DFT results

Within rev-vdW-DF2, cubic cesium silver indium chloride is found to have a ΔEf of -1.56 eV per atom. Within r2SCAN+rVV10, monoclinic Cu2SiS3 (#9) is found to have a ΔEf of -0.56 eV per atom. Ba3Zn2As4 (#12) was studied in r2SCAN meta-GGA, where its ΔEf equals -1.05 eV per atom. CsRhSeS (#160) was studied in r2SCAN+rVV10, where its ΔEf equals -0.87 eV per atom. Within r2SCAN meta-GGA, Li3Sb (Fm-3m) is found to have a ΔEf of -0.73 eV per atom. Within r2SCAN meta-GGA, CaIrP (#198) is found to have a ΔEf of -1.13 eV per atom. BaPd3In2 (#183) was studied in r2SCAN meta-GGA, where its ΔEf equals -0.71 eV per atom. Ca2BeSi3N6 (#1) was studied in DFT (PBE), where its ΔEf equals -1.20 eV per atom. Within r2SCAN+D4, Li2(NO2)(NO3) (#5) is found to have a ΔEf of -1.00 eV per atom. Within r2SCAN+rVV10, TlNbF6 (R-3) is found to have a ΔEf of -3.12 eV per atom. YAuO2 (P63/mmc) was studied in r2SCAN meta-GGA, where its ΔEf equals -2.44 eV per atom. TlInCl2 (#38) was studied in r2SCAN+rVV10, where its ΔEf equals -1.10 eV per atom. Within r2SCAN+rVV10, La3Sn (#194) is found to have a ΔEf of -0.56 eV per atom. Rb6OTe2 (#164) was studied in r2SCAN+rVV10, where its ΔEf equals -1.22 eV per atom. CaIrZnH6 (#216) was studied in r2SCAN meta-GGA, where its ΔEf equals -0.27 eV per atom. Th2Sb2AsS (#99) was studied in r2SCAN+rVV10, where its ΔEf equals -1.41 eV per atom.